First-principles data

According to B3LYP-D4/C-PCM with no outer waters, aqueous [Y(H3SiO4)(H2O)7]²⁺ (dodecahedral, singlet, ligand bound by 1 O, protonated at O ×3; ligand, in any protonation state: silicate) has a bond length between Y and the ligand O atom of 2.194 angstrom, a d$_{min}$(Y–OH2) of 2.404 angstrom and a longest Y–OH2 bond length of 2.472 angstrom.